Calculated properties

formula, space group, case, functional, result
rhombohedral OsHfScNi₃Ba₆O₁₈, No. 160, (101̄4) facet, r²SCAN, surface energy γ 1.0 J/m^2
monoclinic Cr₂O₅B, No. 15, -, r²SCAN+U, compression modulus 221 GPa
hexagonal Os₃TaZr₃Si₂, No. 189, (213̄0) facet, r²SCAN, surface energy γ 2.6 J/m^2
orthorhombic Bi₅Rh₄Ni, No. 63, -, r²SCAN+rVV10, heat of formation -0.1 eV per atom
MgNi2O4, I41/amd, -, spin-polarised G0W0@HSE06, HSE06+G0W0 offset of the lowest empty d level above the conduction band minimum 0.00 eV
hexagonal CoTe, No. 194, (112̄2) facet, r²SCAN, surface energy γ 0.6 J/m^2
ZnBeBPN4, I-4, -, a fit to the RPA's screening (on r²SCAN's bands), range-separation parameter μ 1.53 Å⁻¹
orthorhombic SnPdNi₂O₅, No. 25, -, r²SCAN+U+rVV10, magnetization M 0.0 Bohr magnetons per atom